Computed values

According to r2SCAN, AgAuIn$_{4}$ [Pmma, No. 51] has an electronic density of states near the Fermi level (within about 0.4 eV) of 0.320 states/eV per atom.
According to LAK, GaFe [Pm$\bar{3}$m, No. 221] (remark: doubtful: it relaxed to a cell whose proportions differ from the given one's by over 8%) has an electronic density of states near the Fermi level (within about 0.4 eV) of 0.580 states/eV per atom, a spin polarization near the Fermi level of -53.43 % and a largest atomic spin magnetic moment of 2.767 μ_B.
At the HSE06 level, Gd$_{2}$Ni$_{8}$SnGe [Immm, No. 71] shows an electronic density of states near the Fermi level (within about 0.4 eV) of 0.439 states/eV per atom, a spin polarization near the Fermi level of 5.65 % and a largest atomic spin magnetic moment of 7.034 μ_B.
At the r2SCAN level, Sc$_{6}$Ru$_{3}$Pt$_{2}$ [Immm, No. 71] shows an electronic density of states near the Fermi level (within about 0.4 eV) of 0.464 states/eV per atom.